DFT results

At the DFT-HSE06 level, L12 FePd3 [Pm-3m] (+1.5% biaxial strain in the (110) plane) shows a minimum optical phonon frequency ω<sub>min</sub> at the Γ point (imaginary modes negative) of 120.4 cm^-1.